Calculated properties

As2 Te1 in P$\bar{3}$m1, neutral vacancy on the arsenic sublattice (site 1 of 3), calculated in a cell of 63 atoms
functional: LDA
remark: doubtful
M$_{tot}$ per cell: 0.000 μ_B
largest local spin magnetic moment μ$_{spin}$: 0.000 μ_B

SeS$_{2}$ (selenium disulfide) in P1, iodine incorporated on the sulfur sublattice (site 1 of 4), with 6.25% iodine
functional: LDA
M$_{tot}$ per cell: 0.991 μ_B
largest local spin magnetic moment μ$_{spin}$: 0.429 μ_B

alpha-germanium(IV) nitride, vanadium incorporated on the germanium sublattice (site 2 of 2), substitution level 1/12
functional: r2SCAN
M$_{tot}$ per cell: 1 μ_B
largest local spin magnetic moment μ$_{spin}$: 0.804 μ_B

Ba1 H6 Ir1 Na1 in F$\bar{4}$3m, ruthenium incorporated on the iridium sublattice, substitution level 1/4
functional: SCAN0
M$_{tot}$ per cell: 1 μ_B
largest local spin magnetic moment μ$_{spin}$: 0.949 μ_B

Ga4 S1 Se1 Te2, neutral vacancy on the gallium sublattice (site 7 of 8) in a sheet, calculated in a cell of 32 atoms
functional: TM
remark: doubtful
M$_{tot}$ per cell: 0.333 μ_B
largest local spin magnetic moment μ$_{spin}$: 0.075 μ_B

Ca1 F6 Rh1 in R$\bar{3}$, antimony incorporated on the calcium sublattice, substitution level 1/4
functional: r2SCAN
M$_{tot}$ per cell: 3 μ_B
largest local spin magnetic moment μ$_{spin}$: 0.602 μ_B

Cr2 Pd9 Zn1 in P4/mmm, iron incorporated on the chromium sublattice, substitution level 1/8
functional: r2SCAN
remark: not the ground state; doubtful
M$_{tot}$ per cell: 25.12 μ_B

orthorhombic barium disilicide, gold incorporated on the silicon sublattice (site 1 of 3), substitution level 1/32
functional: EV93
M$_{tot}$ per cell: 1.012 μ_B
largest local spin magnetic moment μ$_{spin}$: 0.069 μ_B

Al1 Fe1 Mg1 O4 in Imma, nitrogen incorporated on the oxygen sublattice (next to 2 Al, 1 Fe and 1 Mg), substitution level 1/16
functional: r2SCAN
M$_{tot}$ per cell: 1 μ_B
largest local spin magnetic moment μ$_{spin}$: 4.065 μ_B

Ba3 Ni1 O4 in R$\bar{3}$c, tantalum incorporated on the nickel sublattice, substitution level 1/4
functional: mBEEF
M$_{tot}$ per cell: 5 μ_B
largest local spin magnetic moment μ$_{spin}$: 1.370 μ_B

Cs5 Cu1 O2 Te1 in P4/mmm, mercury incorporated on the copper sublattice, substitution level 1/4
functional: r2SCAN
M$_{tot}$ per cell: 1 μ_B
largest local spin magnetic moment μ$_{spin}$: 0.009 μ_B

Rb2MnCl5Br in I4mm, neutral Mn vacancy, 36-atom cell
functional: r2SCAN
M$_{tot}$ per cell: 9 μ_B
largest local spin magnetic moment μ$_{spin}$: 3.141 μ_B

GaP (gallium(III) phosphide), selenium incorporated on the gallium sublattice, with 3.7% selenium
functional: PBEsol
remark: doubtful
M$_{tot}$ per cell: 0.223 μ_B
largest local spin magnetic moment μ$_{spin}$: 0.032 μ_B

Ba2 Mn1 S3 in Pnma, neutral hydrogen interstitial, calculated in a cell of 48 atoms
functional: mBEEF
remark: not the ground state
M$_{tot}$ per cell: 39 μ_B
largest local spin magnetic moment μ$_{spin}$: 4.361 μ_B

AgCdAlTe3 in Cm, Co substituting for Al, 1 in 6
functional: PBEsol
remark: doubtful: the moment doesn't fit the electron count, so bands are partly filled on this k-mesh
M$_{tot}$ per cell: 2.661 μ_B
largest local spin magnetic moment μ$_{spin}$: 1.915 μ_B

Br6 Ca1 Na2 Sn1 in R3, mercury incorporated on the sodium sublattice (site 2 of 2), substitution level 1/6
functional: r2SCAN
M$_{tot}$ per cell: 1.001 μ_B